First-principles data

Formula  Space group  System  Functional  Electron affinity (EA) [eV]
(001)-oriented LaNbO$_4$ surface  I4$_1$/a  8.6 Å thick film  DFT (PBEsol)  2.97